Computed values

rubidium palladium selenide Rb2Pd3Se4 in Fddd, No. 70, Sr on the Rb site; r²SCAN+rVV10 with HSE06 band edges (remark: further charges may be stable); no. of unpaired e⁻ (charge +1) 0.00; no. of unpaired e⁻ (charge 0) 1